Simulation summary

According to RPBE//rev-vdW-DF2, dissociation of adsorbed CH$_3$CCH into CH$_2$CCH* and H* on Al-terminated Ni$_2$Al$_3$(10$\bar{1}$1) has an activation barrier from the adsorbed reactant of 1.22 eV and an energy of the transition state relative to the gas-phase reactant of -0.65 eV.
According to DFT-r2SCAN, a pair of substitutional Mn and Cl atoms on the Cu sublattice of Cu (Fm$\bar{3}$m, cubic) (108-site supercell, 4.44 Å apart, on lattice sites 4.37 Å apart, sharing 2 host neighbours) has a shortest Cl-Cu distance of 2.58 Å and a displacement of Cl off the lattice site of 0.05 Å.
According to PBEsol on r2SCAN geometries, an extra Mo atom in amorphous Sc2O3 (charge 0, mean over cells) (remark: not checked against measurements; a learned potential made the glass; a lower path may be missing) has a barrier to migrate 10 Å from its lowest site of 2.27 eV.
According to HSE06 on r2SCAN geometries, Mn-doped 4H-SiC (P6₃mc, 3.0×10²¹ cm⁻³, 6.25% of Si sites substituted) (periodic array of neutral dopants, site beside 4 C (quasi-cubic), at the undoped r2SCAN lattice, site symmetry 3m, no spin-orbit coupling) (remark: not checked against measurements; another form is close in energy, and other methods may prefer it; the conduction band edge is ill-defined) has a shift on doping of the fourth-lowest level into which the conduction band edge splits (majority spin) of 0.851 eV and a spectral weight of the fourth-lowest level into which the conduction band edge splits (majority spin) of 10 %.
At the rev-vdW-DF2//r2SCAN+rVV10 level, the etch step F2(g) → 2 F (together on the site's own Ge), with the surface's Ge-Ge (the named bond) and Ge-Ge (the named bond) parted, which frees GeBr2F2 (the first reaction of F2 near the Ge-Ge back bond of (*Ge)2GeBr2; once the site has reacted with 1 Br2) on Ge(111), with one Br on each top Ge atom (1.25 nm² cell) (remark: not checked against measurements; an adsorbed atom starts beneath the surface; includes the strain of a crowded layer) shows a reaction energy (from the separated reactants to the product) of -7.87 eV.
According to DFT-r2SCAN, Zn substituting for Ru at the Σ3 (111)[1-10] symmetric tilt grain boundary in CsCl-type RuAl (most stable site, one solute atom per 0.62 nm²) has a shortest Zn-Ru distance from the solute of 2.46 Å, a shortest Zn-Al distance from the solute of 2.52 Å, a Bader charge of the Zn solute of -0.51 e and a Voronoi volume of the Zn solute of 13.7 Å³.
At the PBEsol (partly with r2SCAN force constants) + T-matrix and Boltzmann transport level, a W$_{Ga}$ center in beta-Ga$_2$O$_3$ (octahedral Ga site, charge +2, 1 unpaired electron, no free-carrier scattering, 1e20 defects/cm³) (remark: the same calculation in r2SCAN missed its lab check on dopants that give free carriers; the defect's scattering is probably a little low; leaves out scattering by the defect's spin or reorientation; the longest shear waves are probably too slow) shows a mean phonon-defect scattering rate from the force-constant change alone (1 THz) of 0.32 ns⁻¹.
According to RPBE on r2SCAN geometries, vacancy-mediated migration of Ga in RuSi (Pm$\bar{3}$m, cubic) (on Ru's site, paired with a vacancy of Ru, rich limits set by the pure elements or spontaneous vacancies, ignoring other compounds) (remark: the same calculation in r2SCAN missed its lab check; may not be converged with the cell's size; diffusion in real samples may be far faster) has an activation energy of diffusion with equilibrium vacancies (Ru-rich) of 4.12 eV and an activation energy of diffusion with equilibrium vacancies (Si-rich) of 3.65 eV.
According to HSE06-D3(BJ)//r2SCAN+rVV10 with a ωB97M-V cluster correction, the reaction O-BCl2* + N2H4 → O-BCl(NHNH2)* + HCl (co-reactant's ligand exchange; following O-H* + BCl3 → O-BCl2* + HCl; the grafted B is bonded to one O of the surface) on α-cristobalite SiO$_2$(101) with a single-silanol density of 4.9 nm⁻² (1.63 nm² cell) (remark: r2SCAN+rVV10 missed its lab check on barriers; the saddle covers only part of the step) has an activation barrier (from the adsorbed state) of 0.96 eV, a transition-state energy (relative to the separated reactants) of -0.78 eV and an overall barrier (largest rise from any state to a later one, desorption included) of 1.34 eV.
At the r2SCAN on r2SCAN+rVV10 geometries level, intact adsorbed HNMe2 on amorphous HfO2 with 6.7 F per nm² (coverage 0.84 per nm²) (remark: one small patch, and a learned potential made the glass; the surface is metastable, as it has a lower form; a bond of the surface opens) shows a shift of the vacuum level by the adsorbate (relative to the adsorbate-free surface) of -0.71 eV.
At the ωB97X-D3(BJ) level, an intermediate complex in the ligand exchange RhF$_6$ + SiH$_2$I$_2$ → RhF$_5$I + SiH$_2$FI in the gas phase (quartet, whose only reacting bonds are the old Rh-F and the new Si-F) shows a Rh-F distance (bond that the reaction breaks) of 2.15 Å, a Rh-F Mayer bond order (bond that the reaction breaks) of 0.22, a Si-I distance (bond that the reaction breaks) of 6.13 Å, a Si-I Mayer bond order (bond that the reaction breaks) of 0.00, a Rh-I distance (bond that the reaction forms) of 3.36 Å and a Rh-I Mayer bond order (bond that the reaction forms) of 0.03.
According to DFT-r2SCAN, an O atom (bonded to 2 Ga and 2 Zn at 1.85 to 2.40 Å) in amorphous ternary oxide containing gallium and zinc in a mole ratio of 1 to 1 (defect-free, quenched sample 5) (remark: such values missed their lab check; a learned potential made the glass; the sign means little, as η is near 1) has a quadrupole coupling C_Q of ¹⁷O of 3.94 MHz and a field-gradient asymmetry η of 0.98.
At the HISS level, an In dangling bond (backed by two P and one O) near the interface of Al2O3 on In-terminated InP(001) (0.4 Å into the InP from interface 2, the lower cation-terminated (001) face of InP against Al2O3, total charge 0, reaction: In-H + H2O → In-OH + H2) (remark: one path at one site in one model; an end point may not be fully relaxed; not checked against measurements) shows an energy of the initial state relative to the neutral passivated site alone and H2O in the gas of -0.37 eV, an energy of the transition state relative to the neutral passivated site alone and H2O in the gas of 0.58 eV and an energy of the final state relative to the neutral passivated site alone and H2O in the gas of -0.67 eV.
At the r2SCAN+rVV10 level, the band of the O-H stretch of hydrogen-bonded OH bonded to Ga (one mode per cell) at the reacting site before the step O-ZrCl3* + H2O → O-ZrCl2(OH)* + HCl (earlier: ZrCl4 binds at O-H and loses Cl as HCl) on amorphous InGaZnO$_4$ with 6.9 OH/nm² (1.2 nm² cell) (remark: one small patch, and a learned potential made the glass; other bonds also changed, which the equation doesn't show) shows a mean length of the stretching bonds of 0.970 Å, a Cartesian force constant between the bond's two atoms (along the bond) of 46.2 eV/Å² and a hydrogen-bond length from H to O of 2.07 Å.
According to harmonic transition-state theory on r2SCAN+rVV10//rev-vdW-DF2, the reaction OOH* → O2* + H* on Pt(111) (remark: the same calculation in rev-vdW-DF2 missed its lab check on barriers) has a log10 of the forward rate constant in s⁻¹ (200 °C) of 7.9, a log10 of the forward rate constant in s⁻¹ (300 °C) of 8.6, a log10 of the forward rate constant in s⁻¹ (400 °C) of 9.2 and a log10 of the backward rate constant in s⁻¹ (300 °C, per site at unit coverages) of 6.6.
According to r2SCAN+rVV10, the reaction Si-O + H2S → Si-SH + H-O of one molecule with one Si-O bond in organosilicate glass (SiCOH) with CH2 as a quarter of its bridges (modelled as Si32C16O48H32) (at one 1.64 Å bond picked for a low transition state, with the attacked Si bonded to 3 O and 1 C, and the leaving O to 2 Si at an angle of 135° to the bond) (remark: the glass is a bond-switching model) has a zero-point correction to the energy of the molecule beside the bond before it reacts (relative to the free gas and the empty glass) of 0.06 eV and a zero-point correction to the reaction energy (from the free gas and the empty glass) of 0.13 eV.
At the optB88-vdW on rev-vdW-DF2 geometries level, an ordered monolayer of the phosphonic acid C12H27O3P (R-PO(OH)2 → RPO3H* + ½ H2, R = dodecyl) on clean TiC(100) surface (3.06 molecules per nm², 2 per cell) (remark: not checked against measurements) shows a reaction energy per molecule (from the uncoated surface and the gas, negative if favourable) of -3.17 eV.
At the ωB97M-V//ωB97X-D3(BJ) level, the gas-phase adduct of ScBr$_2$F with HF preceding protonolysis to ScBrF$_2$ and HBr (singlet) (remark: not checked against measurements) shows an enthalpy at 298 K relative to the separated reactants of -78.2 kJ/mol.
At the LAK on r2SCAN geometries level, an O atom (bonded to 3 Ga; 3.13 Å from the defect) at an O vacancy holding one H (charge -1; as H on metal; the missing O was bonded to 3 Ga; nearest metals Ga at 1.8 Å, Ga at 1.8 Å, Ga at 2.6 Å, Ga at 3.4 Å and Ga at 3.5 Å) in amorphous In-Ga oxide (In:Ga = 1:5) (remark: such values missed their lab check; a learned potential made the glass; metals trap two of the electrons, and in HSE06 such forms are almost never as stable as charge +1; includes a lasting rearrangement of the glass) shows a quadrupole coupling C_Q of ¹⁷O of 5.99 MHz.
At the PBE0-D3(BJ)/SMD//B3LYP-D4 level, aqueous Sc-N scission with HF$_2$⁻ as the etching species (ScF$_2$(H$_2$O)-NHSc(OH)$_2$(H$_2$O) cluster for ScN) (3 further explicit waters, etchant at 1 mol/L, a path on which the metal first binds the new group) (remark: this method missed its lab check; includes the metal's uptake of water; the metal may hold too few waters; forms with a further bridge, which can be much lower, were left out) shows a Gibbs energy of the product complex relative to the separated reactants (25 °C) of -177.1 kJ/mol.
According to PBE0-D3(BJ)//ωB97X-D3(BJ), the gas-phase ligand-exchange reaction WCl$_5$ + Ga(CH$_3$)$_3$ → W(CH$_3$)Cl$_4$ + Ga(CH$_3$)$_2$Cl (remark: not checked against measurements; strong spin-orbit coupling is left out) has a reaction enthalpy at 298 K of -58.4 kJ/mol.
At the RPBE on r2SCAN geometries level, dissolved Na in Nb2N (P-31m) (rich limits set by the pure elements or spontaneous vacancies, ignoring other compounds) (remark: the same calculation in r2SCAN missed its lab check) shows an equilibrium activation energy of diffusion by Nb vacancies, from its most stable site (Nb-rich) of 5.77 eV and an equilibrium activation energy of diffusion by Nb vacancies, from its most stable site (N-rich) of 4.55 eV.
At the DFT-HSE06 level, a Ni$_{B}$ center in cubic BN (charge 0, spin 3/2, about Td symmetry, nucleus: B with 4 N at 1.55 to 1.56 Å, 5.12 Å from the atom with the most spin, mean of 12 alike) (remark: in a test radical the isotropic part was over 25% off the all-electron value) shows a principal ¹¹B hyperfine value (smallest in size) of -0.04 MHz, a principal ¹¹B hyperfine value (middle in size) of 0.07 MHz, a principal ¹¹B hyperfine value (largest in size) of 0.63 MHz and a core-polarization part of the isotropic ¹¹B hyperfine coupling of -0.06 MHz.
According to DFT-r2SCAN, Al interstitial in a-GeSe (charge +1, Fermi level at mid-gap, mean over cells' lowest sites) (remark: not checked against measurements; a learned potential made the glass) has a solution energy (against bulk Al) of -1.07 eV and a solution energy (against a free Al atom) of -4.66 eV.